1. Fe3Si4B (space group I4/mcm, tetragonal): r²SCAN, from the Fermi surface ⟨ω_p⟩ 2.27 eV